orthorhombic Ba2PdCuAl4 [Amm2, orthorhombic] | r2SCAN | reflectivity at 450 nm: 43 % | reflectivity at 550 nm: 43 % | reflectivity at 633 nm: 45 % | reflectivity at 650 nm: 47 %
SrPdGa4 [Cmcm] | r2SCAN | reflectivity at 450 nm: 67 % | reflectivity at 550 nm: 71 % | reflectivity at 633 nm: 72 % | reflectivity at 650 nm: 72 %
A-site-ordered perovskite PrCu3Mn4O12 | r2SCAN+U | reflectivity at 450 nm: 29 % | reflectivity at 550 nm: 22 % | reflectivity at 633 nm: 21 % | reflectivity at 650 nm: 22 %
tetragonal Sr2MgZn4Sn3 [P-4m2, tetragonal] | r2SCAN | reflectivity at 450 nm: 54 % | reflectivity at 550 nm: 55 % | reflectivity at 633 nm: 55 % | reflectivity at 650 nm: 55 %
orthorhombic Hf2Mo3Al4 [Fmmm, orthorhombic] | r2SCAN | reflectivity at 450 nm: 58 % | reflectivity at 550 nm: 55 % | reflectivity at 633 nm: 57 % | reflectivity at 650 nm: 57 %
cubic PdCuZn2 [Fm-3m, cubic] | r2SCAN | reflectivity at 450 nm: 44 % | reflectivity at 550 nm: 83 % | reflectivity at 633 nm: 95 % | reflectivity at 650 nm: 95 %
cubic YScIr4 [F-43m, cubic] | r2SCAN | reflectivity at 450 nm: 73 % | reflectivity at 550 nm: 68 % | reflectivity at 633 nm: 70 % | reflectivity at 650 nm: 68 %
orthorhombic Ca2Pd2Cu [Fdd2, orthorhombic] | r2SCAN | reflectivity at 450 nm: 46 % | reflectivity at 550 nm: 47 % | reflectivity at 633 nm: 49 % | reflectivity at 650 nm: 51 %
tetragonal BaAu2Ge2 [I4/mmm, tetragonal] | r2SCAN | reflectivity at 450 nm: 51 % | reflectivity at 550 nm: 49 % | reflectivity at 633 nm: 45 % | reflectivity at 650 nm: 45 %
monoclinic BaPtSn [C2/m, monoclinic] | r2SCAN | reflectivity at 450 nm: 37 % | reflectivity at 550 nm: 43 % | reflectivity at 633 nm: 47 % | reflectivity at 650 nm: 47 %
tetragonal HfPt12Sn3 [P4/mmm, tetragonal] | r2SCAN | reflectivity at 450 nm: 57 % | reflectivity at 550 nm: 62 % | reflectivity at 633 nm: 59 % | reflectivity at 650 nm: 58 %
ScRuCu4 [F-43m] | r2SCAN | reflectivity at 450 nm: 65 % | reflectivity at 550 nm: 69 % | reflectivity at 633 nm: 61 % | reflectivity at 650 nm: 59 %
monoclinic Ti2Pd8Au [C2/m, monoclinic] | r2SCAN | reflectivity at 450 nm: 64 % | reflectivity at 550 nm: 62 % | reflectivity at 633 nm: 61 % | reflectivity at 650 nm: 61 %
tetragonal niobium tetratelluride (NbTe4) [P4/mcc, tetragonal] | r2SCAN+rVV10 | reflectivity at 450 nm: 44 % | reflectivity at 550 nm: 43 % | reflectivity at 633 nm: 43 % | reflectivity at 650 nm: 43 %
orthorhombic VRhB3 [Cmcm, orthorhombic] | r2SCAN | reflectivity at 450 nm: 54 % | reflectivity at 550 nm: 52 % | reflectivity at 633 nm: 54 % | reflectivity at 650 nm: 54 %
monoclinic Ba2Ag2Ga3 [C2/m, monoclinic] | r2SCAN | reflectivity at 450 nm: 51 % | reflectivity at 550 nm: 56 % | reflectivity at 633 nm: 56 % | reflectivity at 650 nm: 57 %
hexagonal Pt2InBi [P-6m2, hexagonal] | r2SCAN | reflectivity at 450 nm: 53 % | reflectivity at 550 nm: 65 % | reflectivity at 633 nm: 64 % | reflectivity at 650 nm: 65 %
Pt2ZrSi [Cmcm] | r2SCAN | reflectivity at 450 nm: 52 % | reflectivity at 550 nm: 53 % | reflectivity at 633 nm: 51 % | reflectivity at 650 nm: 51 %
tetragonal La5AgGa4 [P4/mmm, tetragonal] | r2SCAN | reflectivity at 450 nm: 60 % | reflectivity at 550 nm: 61 % | reflectivity at 633 nm: 62 % | reflectivity at 650 nm: 62 %
rhombohedral MgRuIr2Ga4 [R-3m, rhombohedral] | r2SCAN | reflectivity at 450 nm: 49 % | reflectivity at 550 nm: 53 % | reflectivity at 633 nm: 57 % | reflectivity at 650 nm: 57 %
tetragonal La2Ni4RhGe3 [P-4m2, tetragonal] | r2SCAN | reflectivity at 450 nm: 45 % | reflectivity at 550 nm: 48 % | reflectivity at 633 nm: 56 % | reflectivity at 650 nm: 57 %
hexagonal SrAg2Ga [P63/mmc, hexagonal] | r2SCAN | reflectivity at 450 nm: 58 % | reflectivity at 550 nm: 51 % | reflectivity at 633 nm: 62 % | reflectivity at 650 nm: 67 %
orthorhombic MgPdZn2 [Pmmn, orthorhombic] | r2SCAN | reflectivity at 450 nm: 53 % | reflectivity at 550 nm: 64 % | reflectivity at 633 nm: 77 % | reflectivity at 650 nm: 78 %
tetragonal Ir2PtB2 [I4/mmm, tetragonal] | r2SCAN | reflectivity at 450 nm: 53 % | reflectivity at 550 nm: 63 % | reflectivity at 633 nm: 68 % | reflectivity at 650 nm: 69 %
hexagonal Zr6WGa2 [P-62m, hexagonal] | r2SCAN | reflectivity at 450 nm: 50 % | reflectivity at 550 nm: 54 % | reflectivity at 633 nm: 54 % | reflectivity at 650 nm: 54 %
CaMg4Pt2 [P42/mnm] | r2SCAN | reflectivity at 450 nm: 60 % | reflectivity at 550 nm: 69 % | reflectivity at 633 nm: 69 % | reflectivity at 650 nm: 69 %
trigonal Ta2CSe2 [P-3m1, trigonal] | r2SCAN+rVV10 | reflectivity at 450 nm: 32 % | reflectivity at 550 nm: 31 % | reflectivity at 633 nm: 44 % | reflectivity at 650 nm: 45 %
monoclinic La4IrAu [P21/m, monoclinic] | r2SCAN | reflectivity at 450 nm: 42 % | reflectivity at 550 nm: 59 % | reflectivity at 633 nm: 64 % | reflectivity at 650 nm: 65 %
Ca2YMg6 [P6/mmm] | r2SCAN | reflectivity at 450 nm: 64 % | reflectivity at 550 nm: 63 % | reflectivity at 633 nm: 65 % | reflectivity at 650 nm: 66 %
tetragonal ZrCu2Ge2 [I4/mmm, tetragonal] | r2SCAN | reflectivity at 450 nm: 49 % | reflectivity at 550 nm: 56 % | reflectivity at 633 nm: 56 % | reflectivity at 650 nm: 57 %
tetragonal Y5AgAl2 [I4/mcm, tetragonal] | r2SCAN | reflectivity at 450 nm: 41 % | reflectivity at 550 nm: 52 % | reflectivity at 633 nm: 65 % | reflectivity at 650 nm: 65 %
tetragonal SrNi4As3 [P4/mmm, tetragonal] | r2SCAN | reflectivity at 450 nm: 36 % | reflectivity at 550 nm: 49 % | reflectivity at 633 nm: 60 % | reflectivity at 650 nm: 62 %